Computed values

r2SCAN gives Hf3MnIr2(110) surface (No. 123) (slab thickness = 6.9 Å) an average DOS within approximately ±0.2 eV of the Fermi level of 0.526 states/eV per atom, a degree of spin polarisation around EF of -19.35 % and a highest spin moment of any atom of 3.996 μB.
PBEsol predicts that a vanadium-for-Mo substitution in ordered W0.8Mo0.2 (No. 87) (1 out of 5) has an average DOS within approximately ±0.4 eV of the Fermi level of 0.506 states/eV per atom.
vdW-DF3-opt1 gives the (010) surface of Ag2SiSeTe2 (Cmc21) (11.1 Å film) (remark: doubtful: it includes the strain energy of another functional's geometry) a specific surface energy of 0.3 J/m².
r2SCAN gives a N-for-O substitution (3-fold site) in BaZnO2 (No. 62) (1 out of 16) a theoretical largest Eg near the Fermi energy of 1.653 eV and a theoretical gap between the highest occupied and lowest unoccupied levels of 0.901 eV.
LDA predicts that Ca2Hf3O8 (No. 12) has a conduction-band effective mass of 0.94 m0.
PBEsol gives a neutral missing N atom (next to 2 Hf and 4 Ti) in HfTi4MoN6 (No. 12) (calculated in a cell of 36 atoms) an average DOS within approximately ±0.4 eV of the Fermi level of 0.411 states/eV per atom.
HSE06 gives a neutral missing Cu atom (site 2 of 2) in LaPd6Cu6 (No. 12) (26-atom cell, chemical potentials of the pure elements) (remark: doubtful: it includes the strain energy of another functional's geometry) a formation energy of 1.1 eV.
HSE06 predicts that Ba5Bi2O2 (No. 12) has a cell length a of 14.29 Å, a cell length b of 5.628 Å, a length of lattice vector c of 8.132 Å, a density ρ of 5.984 g/cc, an avg. NN distance rNN of 2.752 Å and a lattice angle β of the conventional cell of 105.3 degrees.